Calculated properties

We ran r2SCAN ΔSCF on r2SCAN+rVV10 geometries on a C atom (bonded to 3 H and C) of intact adsorbed acetic acid on clean Pd(111) surface (coverage 0.95 per nm²) (remark: not checked against measurements; the hole is probably overscreened in this small cell; a charge-transfer final state, so the main line may lie higher) and found that its vacuum-referenced C 1s binding-energy shift (work function of the adsorbate-free surface added) vs. gas-phase AcOH (C bonded to 3 H and C) is -0.56 eV and its screening contribution to the C 1s binding energy shift with respect to C bound to 3 H and C in gaseous AcOH (adsorbate-free surface work function added) is -1.59 eV.
When a C atom (in C3H9Si; bonded to 3 H and Si; one of 3 alike) of the adsorbed product of the step SiHMe3 → SiMe3* + H* on clean Cu(111) surface (coverage 1.14 per nm²) is calculated with RPBE ΔSCF on r2SCAN+rVV10 geometries (remark: not checked against measurements; the product may have lower forms), the core-level C 1s binding-energy shift (relative to C bonded to 3 H and Si in gaseous SiHMe3, after adding the adsorbate-free surface's work function) is -1.67 eV.
When a C atom (in C2H6NZr; bonded to 3 H and N; one of 2 alike) of the adsorbed product of the step O-H* + (O)2Zr(NMe2)2* → (O)3Zr(NMe2)* + HNMe2 (earlier: Zr(NMe2)4 binds at O-H and loses NMe2 as HNMe2, then the grafted group loses NMe2 as HNMe2 to another O-H) on SiO₂ (amorphous, 4.1 surface OH per nm²) (coverage 0.69 per nm²) is calculated with HSE06 ΔSCF on r2SCAN+rVV10 geometries (remark: not checked against measurements; one small patch, and a learned potential made the glass; the surface is metastable, as it has a lower form; the product may have lower forms), the ΔE_B(C 1s) referenced to the mean of 8 C atoms bonded to 3 H and N in gas-phase TDMAZ is 0.57 eV.
We ran RPBE ΔSCF on r2SCAN+rVV10 geometries on a C atom (bonded to 3 H and O) of intact adsorbed SiMe3(OMe) on clean C54-TiSi₂(001) (coverage 0.64 per nm²) (remark: not checked against measurements; the thin slab distorts; the surface is metastable, as it has a lower form; at best metastable, as a reacted form is lower; a bond of the surface opens) and found that its core-level C 1s binding-energy shift (relative to C bonded to 3 H and O in gaseous SiMe3(OMe), after adding the adsorbate-free surface's work function) is -1.40 eV.
We ran PBEsol ΔSCF on r2SCAN+rVV10 geometries on a C atom (in C6H7; bonded to 3 H and C) of reacted Pt(MeCp)Me3 (split into C2H6Pt (on Ni and Si), C6H7 (on Ni and Si) and CH3 (on Si)) on clean NiSi(010) (Pnma setting, b the shortest axis) (coverage 0.89 per nm²) (remark: not checked against measurements; the thin slab distorts; the surface is metastable, as it has a lower form; other products may be lower) and found that its core-level C 1s binding-energy shift (relative to C bonded to 3 H and C in gaseous Pt(MeCp)Me3, after adding the adsorbate-free surface's work function) is -1.17 eV.
We ran RPBE ΔSCF on r2SCAN+rVV10 geometries on a C atom (in CO; bonded to O, and to Al of the surface) of the adsorbed product of the step CoCp(CO)2 → Co(C5H5)(CO)* + CO* on bare Al(111) (coverage 0.91 per nm²) (remark: not checked against measurements; the product may have lower forms) and found that its vacuum-referenced C 1s binding-energy shift ΔE_b (adsorbate-free work function φ added) from C attached to O and Co in gaseous (η⁵-C₅H₅)Co(CO)₂ is -3.04 eV.
We ran HSE06 ΔSCF on r2SCAN+rVV10 geometries on a C atom (in C6H16NSi; bonded to 3 H and C; one of 4 alike) of reacted SiH3(NiPr2) (split into C6H16NSi (on O) and H (on Zn)) on hydroxylated wurtzite ZnO(0001) (5.6 bridging OH/nm²) (coverage 0.92 per nm²) (remark: not checked against measurements; the slab has an unscreened polarization field; other products may be lower) and found that its C 1s core-electron binding energy shift (ΔCEBE) relative to C bound to 3 H and C in an isolated SiH₃(NiPr₂) molecule is -1.87 eV.
When a C atom (bonded to 3 H and N; one of 2 alike) of intact adsorbed SiMe3(NMe2) on surface-fluorinated monoclinic HfO₂(001) bearing 7.6 bridging fluorine atoms per square nanometer (coverage 0.95 per nm²) is calculated with HSE06 ΔSCF on r2SCAN+rVV10 geometries (remark: not checked against measurements; one of several forms of this termination; the surface is metastable, as it has a lower form), the binding-energy offset of the C 1s XPS peak from that of C bonded to 3 H and one N in gas-phase N-(trimethylsilyl)dimethylamine is -0.20 eV.
When a C atom (in a molecule with no bond to the surface; bonded to H, 2 C and Ru; C-C 1.43 to 1.52 Å, C-Ru 2.16 Å; one of 4 alike) of intact adsorbed (benzene)(1,3-cyclohexadiene)ruthenium on hydroxyl-covered (0001) face of alpha-Al₂O₃ bearing 15.3 bridged OH groups per square nanometre (coverage 0.73 per nm²) is calculated with PBEsol ΔSCF on r2SCAN+rVV10 geometries (remark: not checked against measurements), the core-level C 1s binding-energy shift (relative to C bonded to H, 2 C and Ru in gaseous Ru(C6H6)(chd), a mean over 4 such atoms) is -1.11 eV.
We ran HSE06 ΔSCF on r2SCAN+rVV10 geometries on a C atom (bonded to 3 H and C; one of 2 alike) of intact adsorbed AlMe2(OiPr) on Si(100)-(2×1):H,NH₂ with one of each on every dimer and all NH₂ along the same edge of the row (coverage 0.85 per nm²) (remark: not checked against measurements) and found that its C 1s BE shift from gas-phase Al(CH3)2(OiPr) (reference atom: C bonded to 3 H and C) is -1.50 eV.
We ran RPBE ΔSCF on r2SCAN+rVV10 geometries on a C atom (in CO; bonded to O, and to Ti of the surface) of the adsorbed product of the step CCTBA → CO* + C11H10Co2O5* (CCTBA dissociates at its Co-C bond) on bare TiN(100) (coverage 0.86 per nm²) (remark: not checked against measurements; the product may have lower forms) and found that its core-level C 1s binding-energy shift (relative to C bonded to O and Co in gaseous CCTBA, a mean over 6 such atoms, after adding the adsorbate-free surface's work function) is -4.56 eV.
When a C atom (bonded to 3 H and N; one of 4 alike) of intact adsorbed Zr(NEtMe)4 on clean Ru(0001) surface (coverage 0.63 per nm²) is calculated with RPBE ΔSCF on r2SCAN+rVV10 geometries (remark: not checked against measurements), the core-level C 1s binding-energy shift (relative to C bonded to 3 H and N in gaseous Zr(NEtMe)4, a mean over 4 such atoms, after adding the adsorbate-free surface's work function) is -0.51 eV.
When a C atom (bonded to 2 H and 2 C; C-C 1.52 Å) of gaseous butylamine (BuNH2) (isolated molecule) is calculated with CCSD(T) with a fixed core hole on r2SCAN+rVV10 geometries, the C 1s binding energy shift relative to C bonded to 4 H in gas-phase CH₄ is -0.28 eV.
When the complex formed by a substitutional C impurity at the P site and a P vacancy in zinc-blende indium monophosphide (space group No. 216) (charge 0, atom: C with 4 In at 2.18 to 2.26 Å, part of the defect) is calculated with r2SCAN ΔSCF (remark: such values missed their lab check; one k-point can split like atoms by about 0.3 eV), the C 1s core-level binding energy shift relative to substitutional C on the P site in charge state -1 is 0.40 eV, the initial-state C 1s binding-energy shift with respect to the C_P defect with charge -1 is 0.41 eV and the final-state contribution to the C 1s core-level shift relative to C on the P site in charge state -1 is -0.01 eV.
We ran HSE06 ΔSCF on r2SCAN+rVV10 geometries on a C atom (in C6H15O3Ti; bonded to 3 H and C; one of 4 alike) of the adsorbed product of the step O-Ti(OiPr)3* + H2O → O-Ti(OH)(OiPr)2* + iPrOH (earlier: Ti(OiPr)4 binds at O-H and loses OiPr as iPrOH) on Ta₂O₅ (amorphous, 4.7 surface OH per nm²) (coverage 0.79 per nm²) (remark: not checked against measurements; one small patch, and a learned potential made the glass; the surface is metastable, as it has a lower form; the product may have lower forms) and found that its core-level C 1s binding-energy shift (relative to C bonded to 3 H and C in gaseous Ti(OiPr)4) is -1.00 eV.
When a C atom (in C2CoNO3; bonded to O and Co; one of 2 alike) of the adsorbed product of the step Co(CO)3(NO) → Co(CO)2(NO)* + CO on β-Si₃N₄(0001) surface with 6.0 NH₂ and 6.0 NH groups per nm² (coverage 0.67 per nm²) is calculated with r2SCAN ΔSCF on r2SCAN+rVV10 geometries (remark: not checked against measurements; the product may have lower forms; less sure, as electrons probably drifted into a level that the hole pulls down), the C 1s binding energy shift relative to C bonded to O and Co in gas-phase Co(CO)₃(NO) is -2.95 eV and the ΔE_FS(C 1s) relative to C bonded to O and Co in gas-phase Co(CO)₃(NO) is -1.13 eV.